Formula  Space group  Case  Theory  Remark  Result
Ca2BiBr  #166  +2% uniaxial strain along [0001], other dimensions held  DFT-r2SCAN  -  E_strained − E_unstrained 1.435 meV atom⁻¹; axial stress under uniaxial loading (tensile positive) 0.692 GPa
CaMgO2  Pmmn  +2.4% biaxial strain in the (001) plane  BLYP  -  E_strained − E_unstrained 10.59 meV atom⁻¹; ⟨σ∥⟩ (tension positive) 5.860 GPa
NaAg4Br5  #139  +1.6% biaxial strain in the (001) plane  GFN1-xTB (tight binding)  -  E_strained − E_unstrained 2.916 meV atom⁻¹; ⟨σ∥⟩ (tension positive) 1.119 GPa
Be2PN3  #36  -0.75% uniaxial strain along [001]  MACE-MPA-0 (machine-learned potential)  -  E_strained − E_unstrained 0.740 meV atom⁻¹; axial stress under uniaxial loading (tensile positive) -4.000 GPa
In3GaAlN5  #160  -3% biaxial strain in the (10-10) plane  DFT-PBEsol  -  E_strained − E_unstrained 22.16 meV atom⁻¹; ⟨σ∥⟩ (tension positive) -8.799 GPa
As2OSeS  P1  -1.6% biaxial strain in the (010) plane  r2SCAN+D3(BJ)  -  E_strained − E_unstrained 1.336 meV atom⁻¹; ⟨σ∥⟩ (tension positive) -0.654 GPa
MgPb2SnS4  #10  +1.2% uniaxial strain along [100]  SCAN+rVV10  -  E_strained − E_unstrained 0.620 meV atom⁻¹; axial stress under uniaxial loading (tensile positive) 0.696 GPa
Pb4Cd2S3Se3  C2/m  +1.5% uniaxial strain along [010]  DFT (LDA)  -  E_strained − E_unstrained 1.240 meV atom⁻¹; axial stress under uniaxial loading (tensile positive) 1.096 GPa
Ta2Nb2AsN3  #25  -0.8% biaxial strain in the (001) plane  MACE-MPA-0 (machine-learned potential)  doubtful: it relaxed to a cell whose proportions differ from the given one's by over 8%  E_strained − E_unstrained 1.919 meV atom⁻¹; ⟨σ∥⟩ (tension positive) -3.003 GPa
Cd3ZnSTe3  R3m  +3% biaxial strain in the (11-20) plane  PET-OMat-S+D3(BJ) (machine-learned potential)  -  E_strained − E_unstrained 12.74 meV atom⁻¹; ⟨σ∥⟩ (tension positive) 2.189 GPa
ZnAsS3  #12  +1.5% biaxial strain in the (001) plane  rVV10  -  E_strained − E_unstrained 3.826 meV atom⁻¹; ⟨σ∥⟩ (tension positive) 1.843 GPa
Ca3S2Te  P-3m1  -2.25% biaxial strain in the (0001) plane  r2SCAN+D4  -  E_strained − E_unstrained 8.941 meV atom⁻¹; ⟨σ∥⟩ (tension positive) -2.474 GPa